Within r2SCAN, Sr2RuGa2 in C2/m, monoclinic is found to have an elastic constant (C46) of -0.2 GPa.

Within r2SCAN, La2RuIrGe4 in Amm2 is found to have a states at the Fermi level per eV per atom of its element (La 5d) of 0.61, a states at the Fermi level per eV per atom of its element (La 4f) of 0.083, a states at the Fermi level per eV per atom of its element (Ru 4d) of 0.93, a states at the Fermi level per eV per atom of its element (Ir 5d) of 0.47, a states at the Fermi level per eV per atom of its element (Ge 4s) of 0.029 and a states at the Fermi level per eV per atom of its element (Ge 4p) of 0.32.

Within r2SCAN, Pd6Ag5Au in Cmmm is found to have a permittivity at 633 nm (ε1) of -6.1 and a permittivity at 633 nm (ε2) of 14.

Within r2SCAN+rVV10, Y4AuTe2Se in P2/m, monoclinic is found to have a wavelength (dip in reflectance) of 390 nm and a reflectance (dip in reflectance) of 26 %.

Within r2SCAN, Sc4RhCu2In in R-3m, rhombohedral is found to have a colour CIELAB (L*) of 71, a colour CIELAB (a*) of 2, a colour CIELAB (b*) of 4 and a colour CIELAB (C*) of 4.

NbMnFeGa in F-43m, cubic was studied in r2SCAN, where its nearest neighbours (Mn–Ga) equals 2.65 Å, its nearest neighbours (Nb–Fe) equals 2.65 Å and its nearest neighbours (Nb–Mn) equals 2.65 Å.

CaLaPdAu in Amm2, orthorhombic was studied in r2SCAN, where its volume equals 25.5 Å³/atom.

Na4UTe5 in I4/m, tetragonal was studied in r2SCAN+rVV10, where its computed band gap with spin-orbit coupling equals 0.00 eV.

Within r2SCAN, NaBrO3 in P213 is found to have a mean electron effective mass of 4.80 m_e.

Within r2SCAN+rVV10, AcSCl in P2_1/c, monoclinic is found to have a mean Bader basin volume (Ac) of 24.8 Å³, a mean Bader basin volume (S) of 33.8 Å³ and a mean Bader basin volume (Cl) of 34.4 Å³.

Within r2SCAN+SOC, Bi4O3(BO3)2 in P2_1/c, monoclinic is found to have a valence spin splitting of 0.00 meV, a valence spin splitting coefficient α of 0.00 eV Å, a conduction spin splitting of 0.00 meV and a conduction spin splitting coefficient α of 0.00 eV Å.

TaNb2W in P4/mmm, tetragonal was studied in r2SCAN, where its states at Fermi level with spin-orbit coupling equals 1.08 per eV per atom and its cohesive energy with spin-orbit coupling equals 6.96 eV/atom.